1. HfTiO4 in Pnc2, neutral O vacancy (next to 1 Hf and 2 Ti), 24-atom cell: HSE calculated max. energy gap near EF 3.289 eV, calculated gap between the highest occupied and lowest unoccupied levels 1.277 eV; vs measured: HfTiO4 (orthorhombic, Pbcn): optical gap 3.42 eV (nanostructure, nanocrystalline sputtered film, allowed indirect transition, optical transmission)
2. SiS2 (silicon disulfide) in P2_1/c, In-for-Si substitution (In_Si), 1 out of 12: SevenNet-0+D3(BJ) (machine-learned potential) energy of substitution 1.08 eV
3. NaAg3ZrSe2S2 in Cmm2: r²SCAN formation energy from the elements -0.87 eV atom⁻¹
4. LaCeInGe2 in Cmmm: HSE N(E) within ~0.4 eV of EF 0.397 states/eV per atom, near-EF spin polarization -0.39 %, maximum atom-resolved spin moment 0.988 μ_B